With r2SCAN meta-GGA, we obtain for Rb<sub>2</sub>KTl<sub>3</sub>F<sub>6</sub> [C2/m] an energy above hull of 29 meV/atom, a cohesive energy of 3.51 eV/atom, a density of 6.05 g/cm³ and a formation energy with spin-orbit coupling of -2.312 eV/atom.
With r²SCAN+rVV10 shifted to the HSE06 gap, we obtain for TaIrSe<sub>4</sub> [Pmn2<sub>1</sub>] a refractive index at 589 nm (along a) of 3.80, a refractive index at 589 nm (along b) of 3.84 and a refractive index at 589 nm (along c) of 3.64.
With r²SCAN+rVV10, we obtain for Sr<sub>5</sub>As<sub>4</sub> [Cmce] a mean electron effective mass of 0.99 m_e.
Calculations on SrZn<sub>3</sub>Ti<sub>4</sub>O<sub>12</sub> [Im-3] with r2SCAN meta-GGA yield a shear modulus of 116 GPa, a Young's modulus of 297 GPa, a Poisson ratio of 0.27, a density of 5.32 g/cm³, a hydrostatic bulk modulus of 219 GPa and a universal anisotropy index of 0.11.